DFT results

homogeneous gas reaction MoO₂F₂ + HCl → MoO(OH)ClF₂ (addition route); ωB97X-D3(BJ); first reactant's Hirshfeld charge on molybdenum 1.10 e; R_H–Cl (reacting bond in reactant 2) 1.28 Å; Mayer bond order of the reacting H-Cl bond in the second reactant 0.99
gas-phase reaction MoOCl4 + SiH3OH → Mo(OSiH3)(OH)Cl4, second reactant: a molecular model of a lone silanol, in its smallest model; surface modeled: silica; ωB97X-D3(BJ); first reactant's Hirshfeld charge on molybdenum 0.82 e; R_H–O (reacting bond in reactant 2) 0.96 Å; Mayer bond order of the reacting H-O bond in the second reactant 0.94